(101)-oriented α-cristobalite SiO2 capped with 4.9 NH2 per nm² of surface, aniline adsorbed, 1.63 nm² surface unit cell by transition-state theory on optB88-vdW//r2SCAN+rVV10 (remark: not checked against measurements; the slab has a lower form; the surface is metastable, as it has a lower form) → Arrhenius activation energy of molecular desorption (250 °C) 0.71 eV, log10 of the rate constant of molecular desorption in s⁻¹ (150 °C) 8.5, log10 of the rate constant of molecular desorption in s⁻¹ (250 °C) 10.2, log10 of the rate constant of molecular desorption in s⁻¹ (350 °C) 11.2, log10 of the rate constant of molecular desorption in s⁻¹ (450 °C) 12.0